Simulation summary

Q: What does HSE06 give for a neutral Nb-on-Mo antisite (site 2 of 2) in a sheet of NbMo2Se6 (27-atom cell) (remark: doubtful: the moment doesn't fit the electron count, so bands are partly filled on this k-mesh)?
A: The calculated maximum gap around the Fermi energy is 0.809 eV, the calculated highest occupied to lowest unoccupied eigenvalue gap is 0.000 eV, the net μ_spin per cell is 3.5 μB and the largest atomic spin magnetic moment is 0.425 μB.

Task: estimate the PET-OMat-S (machine-learned potential) result for CsCo2S2 in I4/mmm.
Answer: volume 20.0 A^3/atom